Calculated properties

r²SCAN-D4//PBE0-D3(BJ) gives the gas-phase reaction Ge(nBu)Cl3 → GeHCl3 + C4H8 (C4H8: 1-butene) (remark: not checked against measurements) a single-step barrier height in enthalpy at 298 K of 304.2 kJ mol⁻¹.
CCSD(T)//PBE0-D3(BJ) predicts that the gas-phase reaction Al(dmap)(CH3)2 → Al(CH3N(CH3)CH2CH(CH2)O)(CH3) + CH4 (dmap: 1-dimethylamino-2-propoxide) (remark: the same calculation in ωB97M-V missed its lab check on main-group barriers) has an activation enthalpy of an individual reaction step at 298 K of 281.8 kJ mol⁻¹.
PW6B95-D3(BJ)//ωB97X-D3(BJ) predicts that the reaction WCl5(g) + Si2H6(g) → W(SiH3)Cl4(g) + SiH3Cl(g) (remark: not checked against measurements; strong spin-orbit coupling is left out) has an activation enthalpy ΔH‡ at 298 K for the doublet pathway from isolated reactants of 92.2 kJ mol⁻¹.
ωB97M-V//PBE0-D3(BJ) predicts that the gas-phase reaction PH2(tBu) + NH3 → PH2(NH2) + isobutane (remark: not checked against measurements; the barrier from the reactants' complex may be much higher) has a one-step barrier height in enthalpy at 298 K with respect to the free reactants of 285.8 kJ mol⁻¹, a Gibbs free energy of activation at 298 K and 1 bar (one step, relative to separated reactants) of 329 kJ mol⁻¹, a Gibbs free energy of activation at 500 K and 1 bar (one step, relative to separated reactants) of 359 kJ mol⁻¹ and a Gibbs free energy of activation at 700 K and 1 bar (one step, relative to separated reactants) of 390 kJ mol⁻¹.
ωB97M-V//ωB97X-D3(BJ) predicts that the gas-phase oxidative addition MoCp2 + Si2H6 → Mo(SiH3)2Cp2 (remark: this method missed its lab check on activation energies) has a ΔH‡ (298 K, triplet path, vs. separated reactants) of 43.5 kJ mol⁻¹.
ωB97M-V//ωB97X-D3(BJ) predicts that the gas-phase ligand exchange MoF6 + SiH2Cl2 → MoClF5 + SiH2ClF (remark: not checked against measurements) has an enthalpy of the singlet transition state relative to the separated reactants at 298 K of 101.2 kJ mol⁻¹.
PBE0-D3(BJ)//ωB97X-D3(BJ) gives the gas-phase reaction MoO2Br2 + Si(NH2)(OSiH3)3 → MoO(NHSi(OSiH3)3)(OH)Br2 (second reactant: a molecular model of an amino group on oxide; surface modeled: silicon oxynitride) (remark: not checked against measurements; another of the model's groups binds in the highest saddle, which may lie too low) an enthalpy of the singlet transition state relative to the separated reactants at 298 K of 70.6 kJ mol⁻¹.
ωB97M-V//ωB97X-D3(BJ) gives the gas-phase protolysis Ir(EtCp)(cod) + HCl → Ir(cod)Cl + EtCpH (EtCpH: 1-ethylcyclopentadiene, cod: 1,5-cyclooctadiene) (remark: this method missed its lab check on activation energies; the saddle lies below the separated products) an enthalpy of the singlet transition state relative to the separated reactants at 298 K of 100.7 kJ mol⁻¹.
ωB97M(2)//PBE0-D3(BJ) predicts that the gas-phase reaction Al(CH3CH(CH2)CH3)2(EtCp) → AlH(CH3CH(CH2)CH3)(EtCp) + CH3C(CH2)CH3 (remark: the same calculation in ωB97M-V missed its lab check on main-group barriers) has an activation enthalpy of an individual reaction step at 298 K of 142.3 kJ mol⁻¹.
RPBE//PBE0-D3(BJ) predicts that the gas-phase reaction Rh(EtCp)(chd) → Rh(cyclo[CH2CHCHCHCHCH]) + cyclo[C(CH2CH3)CHCH2CHCH] (chd: 1,3-cyclohexadiene) (remark: the same calculation in ωB97M-V missed its lab check on main-group barriers; the saddle lies below the separated products; a bond opens before this saddle, over an unknown barrier) has an activation enthalpy of an individual reaction step at 298 K of 243.4 kJ mol⁻¹.
ωB97M-V//PBE0-D3(BJ) gives the gas-phase reaction BCl2(NEt2) → BCl2(NHEt) + C2H4 (remark: not checked against measurements) a single-step barrier height in enthalpy at 298 K of 343.4 kJ mol⁻¹, a Gibbs activation energy of the one-step reaction at 298 K and 1 bar of 339 kJ mol⁻¹, a Gibbs activation energy of the one-step reaction at 500 K and 1 bar of 335 kJ mol⁻¹ and a Gibbs activation energy of the one-step reaction at 700 K and 1 bar of 331 kJ mol⁻¹.
ωB97M(2)//PBE0-D3(BJ) gives the gas-phase reaction SiH3(nPr) → SiH4 + propene (remark: not checked against measurements) a single-step barrier height in enthalpy at 298 K of 320.2 kJ mol⁻¹.
PBE0-D3(BJ)//ωB97X-D3(BJ) predicts that the gas-phase abstraction TiCpCl3 + CH3 → TiCpCl2 + CH3Cl (remark: the same calculation in ωB97M-V missed its lab check on activation energies) has an activation enthalpy ΔH‡ at 298 K for the doublet pathway from isolated reactants of 27.4 kJ mol⁻¹.
PW6B95-D3(BJ)//ωB97X-D3(BJ) gives the gas-phase ligand exchange Ru(C2H5)Cp(CO)2 + AlH(CH3)2 → RuHCp(CO)2 + Al(C2H5)(CH3)2 (remark: not checked against measurements) an enthalpy of the singlet transition state relative to the separated reactants at 298 K of 94.1 kJ mol⁻¹.
PBE0-D3(BJ)//ωB97X-D3(BJ) gives the gas-phase abstraction Si(CH3)3(N(CH3)2) + OH → Si(CH2)(CH3)2(N(CH3)2) + H2O (remark: the same calculation in ωB97M-V missed its lab check on activation energies) an activation enthalpy ΔH‡ at 298 K for the doublet pathway from isolated reactants of -21.8 kJ mol⁻¹.
ωB97M(2)//PBE0-D3(BJ) predicts that the gas-phase reaction GaH3 → GaH + H2 (remark: not checked against measurements) has a single-step barrier height in enthalpy at 298 K of 248.2 kJ mol⁻¹.
ωB97M-V//ωB97X-D3(BJ) predicts that the gas-phase reaction HN(CH3)2 + cyclo[OSiH2OSiH2OSiH2] → CH3N(CH3)SiH2OSiH2OSiH2OH (second reactant: a molecular model of a siloxane ring of three Si; surface modeled: silica) (remark: not checked against measurements) has an enthalpy of the singlet transition state relative to the separated reactants at 298 K of 79.9 kJ mol⁻¹.
r²SCAN-D4//ωB97X-D3(BJ) gives the gas-phase reaction Hf(CH3)2Cp2 + cyclo[CH2SiH2CH2SiH2] → Hf(CH2SiH2CH2SiH2(cyclo[CHCHCHCHCH]))(CH3)2Cp (second reactant: a molecular model of a carbosilane ring of two Si; surface modeled: a low-k organosilicate) (remark: not checked against measurements; another of the model's groups binds in the highest saddle, which may lie too low; part of the path wasn't followed, so the barrier may be higher) an enthalpy of the singlet transition state relative to the separated reactants at 298 K of 198.4 kJ mol⁻¹.
ωB97M-V//ωB97X-D3(BJ) gives the gas-phase reaction Ru(chd)(CO)2 + Si(OH)2(OSiH3)2 → RuH(OSi(OH)(OSiH3)2)(chd)(CO)2 (second reactant: a molecular model of a geminal silanol; surface modeled: silica; chd: 1,3-cyclohexadiene) (remark: not checked against measurements) an enthalpy of the singlet transition state relative to the separated reactants at 298 K of 56.5 kJ mol⁻¹.
r²SCAN-D4//PBE0-D3(BJ) predicts that the gas-phase reaction SiH3I → SiHI + H2 (remark: the same calculation in ωB97M-V missed its lab check on main-group barriers) has an activation enthalpy of an individual reaction step at 298 K of 230.1 kJ mol⁻¹.
PBE0-D3(BJ)//ωB97X-D3(BJ) gives the gas-phase abstraction Ru(C2H5)Cp(CO)2 + H → Ru(CH3CH)Cp(CO)2 + H2 (remark: the same calculation in ωB97M-V missed its lab check on activation energies) an activation enthalpy ΔH‡ at 298 K for the doublet pathway from isolated reactants of 1.1 kJ mol⁻¹.
r²SCAN-D4//PBE0-D3(BJ) predicts that the gas-phase reaction ZnH(NiPr2) → ZnH(NHiPr) + propene (remark: not checked against measurements) has a single-step barrier height in enthalpy at 298 K of 252.2 kJ mol⁻¹.
ωB97M-V//PBE0-D3(BJ) predicts that the gas-phase reaction AlMe2(O2CH) → AlHMe2 + CO2 (remark: not checked against measurements; the saddle lies below the separated products) has a single-step barrier height in enthalpy at 298 K of 186.5 kJ mol⁻¹, a Gibbs activation energy of the one-step reaction at 298 K and 1 bar of 183 kJ mol⁻¹, a Gibbs activation energy of the one-step reaction at 500 K and 1 bar of 181 kJ mol⁻¹ and a Gibbs activation energy of the one-step reaction at 700 K and 1 bar of 180 kJ mol⁻¹.
PBE0-D3(BJ)//ωB97X-D3(BJ) gives the ligand redistribution Rh(CH2CHCH2)3(g) + SiH2I2(g) → Rh(CH2CHCH2)2I(g) + SiH2ICH2CHCH2(g) (remark: not checked against measurements) an enthalpy of the singlet transition state relative to the separated reactants at 298 K of 16.1 kJ mol⁻¹.